amorphous indium zinc oxide with an atomic In:Zn ratio of 5:1, defect-free, melt-quenched sample 4
functional: r²SCAN ΔSCF
remark: such values missed their lab check; a learned potential made the glass
shift in the average binding-energy separation (O 1s minus In 3d) with respect to crystalline In$_{2}$O$_{3}$: -0.19 eV
shift in the average binding-energy separation (O 1s minus Zn 2p) with respect to crystalline ZnO: -0.54 eV

amorphous In-Zn oxide (In:Zn = 1:1), defect-free
functional: HSE06 ΔSCF on r²SCAN geometries
remark: such values missed their lab check; a learned potential made the glass
change in mean BE difference (O 1s minus In 3d) relative to crystalline In$_{2}$O$_{3}$, 7-sample quench average: -0.09 eV
lowest shift among 7 quenched samples in the mean O 1s minus In 3d binding-energy difference, referenced to crystalline In$_{2}$O$_{3}$: -0.16 eV
change in the average core-level binding-energy difference O 1s minus In 3d from crystalline In$_{2}$O$_{3}$, maximum among 7 quenched samples: -0.01 eV
sample-to-sample variation (1σ) of the shift in the average O 1s minus In 3d binding-energy separation for 7 quenched samples: 0.06 eV
change in mean BE difference (O 1s minus Zn 2p) relative to crystalline ZnO, 7-sample quench average: -0.49 eV
lowest shift among 7 quenched samples in the mean O 1s minus Zn 2p binding-energy difference, referenced to crystalline ZnO: -0.55 eV

amorphous indium gallium oxide with an atomic In:Ga ratio of 2:1, defect-free, melt-quenched sample 8
functional: r²SCAN ΔSCF
remark: such values missed their lab check; a learned potential made the glass
shift in the average binding-energy separation (O 1s minus In 3d) with respect to crystalline In$_{2}$O$_{3}$: 0.07 eV
change in mean [BE(O 1s) − BE(Ga 2p)] vs. crystalline β-Ga$_{2}$O$_{3}$: -0.40 eV

amorphous indium gallium zinc oxide with an atomic ratio of In:Ga:Zn = 10:1:1, defect-free, melt-quenched sample 5
functional: r²SCAN ΔSCF
remark: such values missed their lab check; a learned potential made the glass
shift in the average binding-energy separation (O 1s minus In 3d) with respect to crystalline In$_{2}$O$_{3}$: -0.14 eV
change in mean [BE(O 1s) − BE(Ga 2p)] vs. crystalline β-Ga$_{2}$O$_{3}$: -0.54 eV
shift in the average binding-energy separation (O 1s minus Zn 2p) with respect to crystalline ZnO: -0.48 eV

amorphous indium zinc oxide with an atomic In:Zn ratio of 1:2, defect-free, melt-quenched sample 6
functional: HSE06 ΔSCF on r²SCAN geometries
remark: such values missed their lab check; a learned potential made the glass
shift in the average binding-energy separation (O 1s minus In 3d) with respect to crystalline In$_{2}$O$_{3}$: -0.09 eV
shift in the average binding-energy separation (O 1s minus Zn 2p) with respect to crystalline ZnO: -0.47 eV

amorphous indium gallium zinc oxide with an atomic ratio of In:Ga:Zn = 3:2:1, defect-free, melt-quenched sample 5
functional: HSE06 ΔSCF on r²SCAN geometries
remark: such values missed their lab check; a learned potential made the glass
shift in the average binding-energy separation (O 1s minus In 3d) with respect to crystalline In$_{2}$O$_{3}$: 0.07 eV
change in mean [BE(O 1s) − BE(Ga 2p)] vs. crystalline β-Ga$_{2}$O$_{3}$: -0.33 eV
shift in the average binding-energy separation (O 1s minus Zn 2p) with respect to crystalline ZnO: -0.29 eV